DFT results

We ran revPBE on wurtzite indium monoarsenide (remark: doubtful) and found that its Debye characteristic temperature from elastic data is 227.8 K. When InAs (sphalerite, F-43m) is measured, the Debye temperature is 249 K.
We ran PBE+D3(BJ) on GeSSe (P3̄m1, #164) and found that its calculated density is 4.891 g/cm³, its mean nearest-neighbour (NN) spacing is 2.493 Å, its lattice parameter along the a axis is 3.499 Å, its length of lattice vector c is 11.77 Å and its average distance from the Ge site to its 6 nearest neighbors is 2.493 Å. In the lab, GeSSe (β) shows a density of 3.6 g/cm³ (phase obtained by shock compression).